With r²SCAN+rVV10, we obtain for the (100) surface of ScRuCoP2 [I-4m2] (slab thickness = 7.6 Å) a DOS within ~0.2 eV of EF of 0.585 states/eV per atom.

Calculations on SrZn2 [P63/mmc] with HSE06 yield a DOS within ~0.4 eV of EF of 0.451 states/eV per atom.